{"formula": "AlP (F-43m) with C replacing 3.12% of the Al atoms (7.6×10²⁰ cm⁻³)", "case": "neutral dopants on a regular lattice, r2SCAN cell of the dopant-free crystal, SOC off", "xc": "TASK on r²SCAN geometries", "remark": "not checked against measurements", "theoretical average majority-spin in-gap impurity band energy relative to the VBM [eV]": 1.76, "theoretical low-energy edge of the spin-majority impurity band (IB) in the forbidden gap, measured from the VB top [eV]": 1.50, "theoretical energy above Ev of the top of the majority-spin impurity band in the band gap [eV]": 1.83, "in-gap impurity band filling (majority spin) [%]": 97, "C character of the majority-spin in-gap impurity band [%]": 25, "projection of the spin-up (majority) in-gap impurity band onto the atoms adjacent to C [%]": 43}
{"formula": "AlAs (F-43m) with Ge replacing 3.12% of the Al atoms (6.8×10²⁰ cm⁻³)", "case": "neutral dopants on a regular lattice, r2SCAN cell of the dopant-free crystal, SOC off", "xc": "DFT-r2SCAN", "remark": "not checked against measurements", "theoretical average majority-spin in-gap impurity band energy relative to the VBM [eV]": 1.68, "theoretical low-energy edge of the spin-majority impurity band (IB) in the forbidden gap, measured from the VB top [eV]": 1.34, "theoretical energy above Ev of the top of the majority-spin impurity band in the band gap [eV]": 1.77, "in-gap impurity band filling (majority spin) [%]": 85, "Ge character of the majority-spin in-gap impurity band [%]": 30, "projection of the spin-up (majority) in-gap impurity band onto the atoms adjacent to Ge [%]": 43}
{"formula": "InAlP2:Sn (P-4m2, [Sn] = 3.4×10²⁰ cm⁻³, 3.12% of In sites)", "case": "ordered alloy, neutral dopants in a periodic supercell, undoped r2SCAN lattice parameters, without SOC", "xc": "LAK on r²SCAN geometries", "remark": "not checked against measurements; its carriers are neither clearly free nor bound", "theoretical average majority-spin in-gap impurity band energy relative to the VBM [eV]": 2.22, "theoretical low-energy edge of the spin-majority impurity band (IB) in the forbidden gap, measured from the VB top [eV]": 1.97, "theoretical energy above Ev of the top of the majority-spin impurity band in the band gap [eV]": 2.34, "in-gap impurity band filling (majority spin) [%]": 79, "Sn character of the majority-spin in-gap impurity band [%]": 28, "projection of the spin-up (majority) in-gap impurity band onto the atoms adjacent to Sn [%]": 39}
{"formula": "cerium-doped α-Ga2O3 (R-3c), 6.25% Ga-site substitution, 2.6×10²¹ cm⁻³", "case": "neutral dopants on a regular lattice, r2SCAN cell of the dopant-free crystal, SOC off", "xc": "LAK on r²SCAN geometries", "remark": "not checked against measurements; dopant states pin the Fermi level, so the carrier count is an estimate", "theoretical average majority-spin in-gap impurity band energy relative to the VBM [eV]": 0.24, "theoretical low-energy edge of the spin-majority impurity band (IB) in the forbidden gap, measured from the VB top [eV]": 0.06, "theoretical energy above Ev of the top of the majority-spin impurity band in the band gap [eV]": 0.35, "in-gap impurity band filling (majority spin) [%]": 100, "Ce character of the majority-spin in-gap impurity band [%]": 7, "projection of the spin-up (majority) in-gap impurity band onto the atoms adjacent to Ce [%]": 46}
{"formula": "AlAs (F-43m) with Ge replacing 1.56% of the Al atoms (3.4×10²⁰ cm⁻³)", "case": "neutral dopants on a regular lattice, r2SCAN cell of the dopant-free crystal, SOC off", "xc": "TASK on r²SCAN geometries", "remark": "not checked against measurements", "theoretical average majority-spin in-gap impurity band energy relative to the VBM [eV]": 1.99, "theoretical low-energy edge of the spin-majority impurity band (IB) in the forbidden gap, measured from the VB top [eV]": 1.74, "theoretical energy above Ev of the top of the majority-spin impurity band in the band gap [eV]": 2.06, "in-gap impurity band filling (majority spin) [%]": 98, "Ge character of the majority-spin in-gap impurity band [%]": 31, "projection of the spin-up (majority) in-gap impurity band onto the atoms adjacent to Ge [%]": 47}
{"formula": "cubic In2O3 (space group Ia-3) in which Mo replaces 3.12% of the In atoms (9.5×10²⁰ cm⁻³)", "case": "neutral impurity under periodic boundary conditions, site surrounded by 6 O, site-symmetry group -3, cell held at the undoped r2SCAN lattice, without spin-orbit coupling", "xc": "TASK on r²SCAN geometries", "remark": "not checked against measurements; another form is close in energy, and other methods may prefer it", "theoretical average majority-spin in-gap impurity band energy relative to the VBM [eV]": 2.59, "theoretical low-energy edge of the spin-majority impurity band (IB) in the forbidden gap, measured from the VB top [eV]": 2.41, "theoretical energy above Ev of the top of the majority-spin impurity band in the band gap [eV]": 2.68, "in-gap impurity band filling (majority spin) [%]": 99, "Mo character of the majority-spin in-gap impurity band [%]": 79, "projection of the spin-up (majority) in-gap impurity band onto the atoms adjacent to Mo [%]": 11}
{"formula": "molybdenum-doped α-Ga2O3 (R-3c), 6.25% Ga-site substitution, 2.6×10²¹ cm⁻³", "case": "neutral dopants on a regular lattice, r2SCAN cell of the dopant-free crystal, SOC off", "xc": "DFT-r2SCAN", "remark": "not checked against measurements", "theoretical average majority-spin in-gap impurity band energy relative to the VBM [eV]": 2.82, "theoretical low-energy edge of the spin-majority impurity band (IB) in the forbidden gap, measured from the VB top [eV]": 2.76, "theoretical energy above Ev of the top of the majority-spin impurity band in the band gap [eV]": 2.95, "in-gap impurity band filling (majority spin) [%]": 100, "Mo character of the majority-spin in-gap impurity band [%]": 79, "projection of the spin-up (majority) in-gap impurity band onto the atoms adjacent to Mo [%]": 13}
{"formula": "titanium-doped α-Ga2O3 (R-3c), 6.25% Ga-site substitution, 2.6×10²¹ cm⁻³", "case": "dopants neutral and periodically arranged, cell fixed at undoped r2SCAN, Wyckoff site symmetry 1, no SOC", "xc": "TASK on r²SCAN geometries", "remark": "not checked against measurements; another form is close in energy, and other methods may prefer it", "theoretical average majority-spin in-gap impurity band energy relative to the VBM [eV]": 4.26, "theoretical low-energy edge of the spin-majority impurity band (IB) in the forbidden gap, measured from the VB top [eV]": 4.25, "theoretical energy above Ev of the top of the majority-spin impurity band in the band gap [eV]": 4.27, "in-gap impurity band filling (majority spin) [%]": 100, "Ti character of the majority-spin in-gap impurity band [%]": 88, "projection of the spin-up (majority) in-gap impurity band onto the atoms adjacent to Ti [%]": 6}
{"formula": "Mo-doped Zn2SnO4 (P4122), 12.5% Mo_Zn, 3.1×10²¹ cm⁻³", "case": "dopants: neutral and periodic, site neighbors: 6 O, lattice: undoped r2SCAN, SOC: off", "xc": "LAK on r²SCAN geometries", "remark": "not checked against measurements; the valence band edge is ill-defined", "theoretical average majority-spin in-gap impurity band energy relative to the VBM [eV]": 1.68, "theoretical low-energy edge of the spin-majority impurity band (IB) in the forbidden gap, measured from the VB top [eV]": 1.29, "theoretical energy above Ev of the top of the majority-spin impurity band in the band gap [eV]": 1.89, "in-gap impurity band filling (majority spin) [%]": 100, "Mo character of the majority-spin in-gap impurity band [%]": 78, "projection of the spin-up (majority) in-gap impurity band onto the atoms adjacent to Mo [%]": 14}
{"formula": "GaAlAs2:C (P-4m2, [C] = 3.4×10²⁰ cm⁻³, 3.12% of Ga sites)", "case": "ordered alloy, neutral dopants in a periodic supercell, undoped r2SCAN lattice parameters, without SOC", "xc": "LAK on r²SCAN geometries", "remark": "not checked against measurements", "theoretical average majority-spin in-gap impurity band energy relative to the VBM [eV]": 1.19, "theoretical low-energy edge of the spin-majority impurity band (IB) in the forbidden gap, measured from the VB top [eV]": 0.80, "theoretical energy above Ev of the top of the majority-spin impurity band in the band gap [eV]": 1.29, "in-gap impurity band filling (majority spin) [%]": 78, "C character of the majority-spin in-gap impurity band [%]": 21, "projection of the spin-up (majority) in-gap impurity band onto the atoms adjacent to C [%]": 37}
{"formula": "γ-InSe (R3m) doped with Ge on 6.25% of the In sites (1.1×10²¹ cm⁻³)", "case": "bulk layered, fixed cell of the undoped crystal (r2SCAN+rVV10), periodic neutral dopants, upper-half site (along z) with 3 Se and 1 In nearest neighbors, 3m site, SOC excluded", "xc": "LAK on r²SCAN+rVV10 geometries", "remark": "not checked against measurements; another form is close in energy, and other methods may prefer it; its carriers are neither clearly free nor bound", "theoretical average majority-spin in-gap impurity band energy relative to the VBM [eV]": 0.96, "theoretical low-energy edge of the spin-majority impurity band (IB) in the forbidden gap, measured from the VB top [eV]": 0.27, "theoretical energy above Ev of the top of the majority-spin impurity band in the band gap [eV]": 1.27, "in-gap impurity band filling (majority spin) [%]": 79, "Ge character of the majority-spin in-gap impurity band [%]": 25, "projection of the spin-up (majority) in-gap impurity band onto the atoms adjacent to Ge [%]": 53}
{"formula": "Ga-substituted diamond (Fd-3m, Ga/(Ga+C) = 1.56%, Ga content 2.8×10²¹ cm⁻³)", "case": "neutral dopants on a regular lattice, r2SCAN cell of the dopant-free crystal, SOC off", "xc": "LAK on r²SCAN geometries", "remark": "not checked against measurements; its carriers are neither clearly free nor bound; the valence band edge is ill-defined", "theoretical average majority-spin in-gap impurity band energy relative to the VBM [eV]": 0.27, "theoretical low-energy edge of the spin-majority impurity band (IB) in the forbidden gap, measured from the VB top [eV]": 0.00, "theoretical energy above Ev of the top of the majority-spin impurity band in the band gap [eV]": 0.70, "in-gap impurity band filling (majority spin) [%]": 81, "Ga character of the majority-spin in-gap impurity band [%]": 21, "projection of the spin-up (majority) in-gap impurity band onto the atoms adjacent to Ga [%]": 30}
{"formula": "Cd-substituted cubic BN (F-43m) ([Cd] = 1.3×10²¹ cm⁻³, 1.56% of B sites)", "case": "neutral dopants on a regular lattice, r2SCAN cell of the dopant-free crystal, SOC off", "xc": "HSE06 on r²SCAN geometries", "remark": "not checked against measurements; the valence band edge is ill-defined", "theoretical average majority-spin in-gap impurity band energy relative to the VBM [eV]": 0.35, "theoretical low-energy edge of the spin-majority impurity band (IB) in the forbidden gap, measured from the VB top [eV]": 0.22, "theoretical energy above Ev of the top of the majority-spin impurity band in the band gap [eV]": 0.46, "in-gap impurity band filling (majority spin) [%]": 100, "Cd character of the majority-spin in-gap impurity band [%]": 17, "projection of the spin-up (majority) in-gap impurity band onto the atoms adjacent to Cd [%]": 38}
{"formula": "SiGe (F-43m) with Mn on 6.25% of the Ge sites (1.5×10²¹ cm⁻³)", "case": "ordered alloy, periodic array of neutral dopants, at the undoped r2SCAN lattice, no spin-orbit coupling", "xc": "LAK on r²SCAN geometries", "remark": "not checked against measurements; its carriers are neither clearly free nor bound; the valence band edge is ill-defined", "theoretical average majority-spin in-gap impurity band energy relative to the VBM [eV]": 0.35, "theoretical low-energy edge of the spin-majority impurity band (IB) in the forbidden gap, measured from the VB top [eV]": 0.04, "theoretical energy above Ev of the top of the majority-spin impurity band in the band gap [eV]": 0.86, "in-gap impurity band filling (majority spin) [%]": 11, "Mn character of the majority-spin in-gap impurity band [%]": 27, "projection of the spin-up (majority) in-gap impurity band onto the atoms adjacent to Mn [%]": 26}